DFT results

[the bands' velocities (r²SCAN, with PBEsol's spin-orbit correction)] Y3SnC (space group Pm-3m): unscreened plasma frequency (r2SCAN, spin-orbit corrected where applicable) = 3.13 eV
[the bands' velocities (r²SCAN, with PBEsol's spin-orbit correction)] Mg2IrCu3 (space group R-3m): unscreened plasma frequency (r2SCAN, spin-orbit corrected where applicable) = 4.29 eV
[the bands' velocities (r²SCAN, with PBEsol's spin-orbit correction)] Ta3W2Os (space group Cmmm): unscreened plasma frequency (r2SCAN, spin-orbit corrected where applicable) = 4.91 eV
[the bands' velocities (r²SCAN, with PBEsol's spin-orbit correction)] ScNiIrSi3 (space group I4/mmm): unscreened plasma frequency (r2SCAN, spin-orbit corrected where applicable) = 3.54 eV
[the bands' velocities (r²SCAN, with PBEsol's spin-orbit correction)] LiSn2Te3 (space group Immm): unscreened plasma frequency (r2SCAN, spin-orbit corrected where applicable) = 3.30 eV
[the bands' velocities (r²SCAN, with PBEsol's spin-orbit correction)] HfAs (space group P2_13): unscreened plasma frequency (r2SCAN, spin-orbit corrected where applicable) = 4.34 eV
[the bands' velocities (r²SCAN, with PBEsol's spin-orbit correction)] Hf2NbAl (space group P4/mmm), spin-orbit: if heavy: unscreened plasma frequency (r2SCAN, spin-orbit corrected where applicable) = 4.48 eV
[the bands' velocities (r²SCAN, with PBEsol's spin-orbit correction)] PtSbTe (space group P3m1), spin-orbit: if heavy: unscreened plasma frequency (r2SCAN, spin-orbit corrected where applicable) = 5.49 eV
[the bands' velocities (r²SCAN, with PBEsol's spin-orbit correction)] Ta2MoS6 (space group Cm): unscreened plasma frequency (r2SCAN, spin-orbit corrected where applicable) = 2.66 eV
[the bands' velocities (r²SCAN, with PBEsol's spin-orbit correction)] MgPtGa4 (space group Cmcm): unscreened plasma frequency (r2SCAN, spin-orbit corrected where applicable) = 5.15 eV
[the bands' velocities (r²SCAN, with PBEsol's spin-orbit correction)] Ti3W2MoB4 (space group Amm2): unscreened plasma frequency (r2SCAN, spin-orbit corrected where applicable) = 3.86 eV
[the bands' velocities (r²SCAN, with PBEsol's spin-orbit correction)] Ti2HgN (space group P6_3/mmc): unscreened plasma frequency (r2SCAN, spin-orbit corrected where applicable) = 4.02 eV
[the bands' velocities (r²SCAN, with PBEsol's spin-orbit correction)] ThScSn (space group P63/mmc): unscreened plasma frequency (r2SCAN, spin-orbit corrected where applicable) = 3.60 eV
[the bands' velocities (r²SCAN, with PBEsol's spin-orbit correction)] MgNi2Sn2 (space group P-3m1), spin-orbit: if heavy: unscreened plasma frequency (r2SCAN, spin-orbit corrected where applicable) = 4.50 eV
[the bands' velocities (r²SCAN, with PBEsol's spin-orbit correction)] Ta3Zn3N (space group Fd-3m): unscreened plasma frequency (r2SCAN, spin-orbit corrected where applicable) = 1.76 eV
[the bands' velocities (r²SCAN, with PBEsol's spin-orbit correction)] TiWCu (space group P4/nmm): unscreened plasma frequency (r2SCAN, spin-orbit corrected where applicable) = 4.28 eV
[the bands' velocities (r²SCAN, with PBEsol's spin-orbit correction)] Ta4N5 (space group I4/m): unscreened plasma frequency (r2SCAN, spin-orbit corrected where applicable) = 5.31 eV
[the bands' velocities (r²SCAN, with PBEsol's spin-orbit correction)] TaMo7 (space group Immm): unscreened plasma frequency (r2SCAN, spin-orbit corrected where applicable) = 6.99 eV
[the bands' velocities (r²SCAN, with PBEsol's spin-orbit correction)] Pt3Cu4Zn (space group Pmmm), spin-orbit: if heavy: unscreened plasma frequency (r2SCAN, spin-orbit corrected where applicable) = 5.52 eV
[the bands' velocities (r²SCAN, with PBEsol's spin-orbit correction)] Sc4Sb3S (space group Cmmm): unscreened plasma frequency (r2SCAN, spin-orbit corrected where applicable) = 3.42 eV
[the bands' velocities (r²SCAN, with PBEsol's spin-orbit correction)] Th2PbC (space group P63/mmc), spin-orbit: if heavy: unscreened plasma frequency (r2SCAN, spin-orbit corrected where applicable) = 3.65 eV
[the bands' velocities (r²SCAN, with PBEsol's spin-orbit correction)] Heusler Ni2HfAl (space group Fm-3m): unscreened plasma frequency (r2SCAN, spin-orbit corrected where applicable) = 4.61 eV
[the bands' velocities (r²SCAN, with PBEsol's spin-orbit correction)] Ti3Ta2B6 (space group Cmmm): unscreened plasma frequency (r2SCAN, spin-orbit corrected where applicable) = 4.26 eV
[the bands' velocities (r²SCAN, with PBEsol's spin-orbit correction)] Ta4SnC2 (space group Cmcm): unscreened plasma frequency (r2SCAN, spin-orbit corrected where applicable) = 2.74 eV
[the bands' velocities (r²SCAN, with PBEsol's spin-orbit correction)] TlSc4N3 (space group P6_3/mmc): unscreened plasma frequency (r2SCAN, spin-orbit corrected where applicable) = 3.69 eV
[the bands' velocities (r²SCAN, with PBEsol's spin-orbit correction)] HfZr5Si4 (space group P4/m): unscreened plasma frequency (r2SCAN, spin-orbit corrected where applicable) = 3.37 eV
[the bands' velocities (r²SCAN, with PBEsol's spin-orbit correction)] C40 HfSn2: unscreened plasma frequency (r2SCAN, spin-orbit corrected where applicable) = 4.60 eV
[the bands' velocities (r²SCAN, with PBEsol's spin-orbit correction)] TaW7 (space group P4/mmm): unscreened plasma frequency (r2SCAN, spin-orbit corrected where applicable) = 5.82 eV
[the bands' velocities (r²SCAN, with PBEsol's spin-orbit correction)] Th2NiSi3 (space group P-6m2): unscreened plasma frequency (r2SCAN, spin-orbit corrected where applicable) = 2.98 eV
[the bands' velocities (r²SCAN, with PBEsol's spin-orbit correction)] YHfGa6 (space group P4/mmm): unscreened plasma frequency (r2SCAN, spin-orbit corrected where applicable) = 5.69 eV
[the bands' velocities (r²SCAN, with PBEsol's spin-orbit correction)] Ir5Pt4 (space group I4/mmm): unscreened plasma frequency (r2SCAN, spin-orbit corrected where applicable) = 5.33 eV
[the bands' velocities (r²SCAN, with PBEsol's spin-orbit correction)] Y3PtO (space group Cmcm): unscreened plasma frequency (r2SCAN, spin-orbit corrected where applicable) = 2.32 eV